orthorhombic GaAl2P3 (space group Imm2) by PET-OMAD-S+D3(BJ) (machine-learned potential) → atomic volume 19.8 A^3/atom
CsCl, (001) film, about 14 Å thick by DFT (PBE) → calculated minimum direct energy gap 4.880 eV
orthorhombic Ca2PtZn(010) surface (space group Amm2), film thickness 6.3 Å by BLYP → surface energy σ 0.82 J/m^2
tetragonal ordered AlSb0.5As0.5 (space group P-4m2) by r²SCAN+D3(BJ) → Debye temperature from elastic constants 343.8 K
RuNiSi2 (space group Pmn21) by DFT (PBE) → shear modulus (VRH average) 114.4 GPa, Young's modulus (Voigt–Reuss–Hill average) 287.1 GPa, Poisson's ratio (Voigt–Reuss–Hill average) 0.254, longitudinal sound velocity v_l (polycrystalline) 7.098 km/s, shear sound speed (polycrystalline) 4.074 km/s, Debye temperature from elastic constants 573.0 K
orthorhombic TaTiO4(010) surface (space group Cmmm), film thickness 6.8 Å by DFT (PBE) → nearest-neighbor distance averaged over all atoms 1.955 Å, separation of the film's two opposite outermost atomic planes 6.285 Å, minimum nearest-neighbour distance 1.916 Å
InGaSe2 (space group P63mc), sheet, 2 layers by DFT-LDA → cleavage energy 0.16 J/m^2
HfSTe (space group P63mc) by PBE+D3(BJ) → formation energy from the elements -1.09 eV atom⁻¹
FeNiB2, (010)-cut slab, roughly 7 angstroms thick, using the ordered phase's crystallographic axes, outermost iron atoms replaced by cobalt by DFT (PBE) → density of states within about 0.2 eV of the Fermi energy 0.534 states/eV per atom, near-E_F spin polarization -8.51 %, largest atomic spin magnetic moment 1.066 μB
tetragonal Pb2ZrTiO6 (space group P4mm), oxygen-site phosphorus (next to 1 Zr), 8.33% P doping by HSE06 hybrid DFT (remark: doubtful) → calculated widest gap in the density of states around E_F 2.147 eV, net μ_spin per cell 0.000 μB, largest atomic spin magnetic moment 0.000 μB
tetragonal KCuH3 (space group I4/mcm), neutral hydrogen-site vacancy (1-fold site), 30-atom host supercell by r2SCAN meta-GGA → calculated HOMO-LUMO gap 0.000 eV
ZrWC2 (space group P-6m2) by DFT (PBEsol) → elastic constant C13 163.5 GPa, elastic constant C33 627.9 GPa, elastic constant C44 122.7 GPa, Poisson's ratio (Voigt–Reuss–Hill average) 0.277, longitudinal sound velocity v_l (polycrystalline) 6.876 km/s, shear sound speed (polycrystalline) 3.821 km/s